Simulation summary

## reaction Co(Me-amd)2* → Co(CH3NC(CH2)NCH3)(Me-amd)* + H* on Si-terminated CoSi2(111) precovered with 8.1 Cl per nm², 1.49 nm² cell, Me-amd: N,N'-dimethylacetamidinate
rev-vdW-DF2 results
remark: the surface itself rearranges
d_TS(C-H), breaking bond: 1.89 Å
modulus of the imaginary harmonic frequency of the transition structure on a rigid slab: 358 cm⁻¹
q_Bader(ads) at the TS: 0.13 e
ΔE_ZPE‡ for the forward reaction: -0.15 eV

## amorphous As2Se3 network, reaction As-Se + NH3 → As-NH2 + H-Se of one molecule with one As-Se bond, at one 2.42 Å bond picked as typical, with the attacked As bonded to 3 Se, and the leaving Se to 2 As at an angle of 100° to the bond
PBE0-D3(BJ) on r²SCAN+rVV10 geometries results
remark: a learned potential made the glass
calculated Γ-point band gap of the cell before the molecule is introduced: 2.72 eV
calculated cell bandgap at the Γ point with the molecule adjacent, prior to reaction: 2.70 eV
calculated Γ-point band gap of the cell at the transition state: 2.54 eV
calculated E_g(Γ) of the product cell: 2.51 eV

## θ-Al2O3 (space group C2/m), H_i–Si_Al complex, charge +1, spin 1/2, on the Al site with 4 O at a mean 1.77 Å, about C1 symmetry, nucleus: Al with 6 O at 1.86 to 1.99 Å, 4.0 Å from the atom with the most spin
DD-PBE0 on HSE06 geometries results
remark: this charge is never the stable one; the isotropic part lacks core polarization
isotropic hyperfine parameter a for ²⁷Al: 17.8 MHz
axial part b of the aluminum-27 hyperfine interaction (A∥ = A_iso + 2b): 1.55 MHz

## fluorinated monoclinic HfO2(-111) with 18.3 × 10¹⁴ F atoms/cm², recoil ejection of O from the surface, kick 50° from the outward normal at a random open azimuth to the O atom, which has 3 O-Hf bonds to the surface and lies 1.84 Å below the highest atom, 1.31 nm² cell at 0 K
r2SCAN results
remark: not checked against measurements
E_removal (neutral O to infinite separation, unrelaxed): 9.90 eV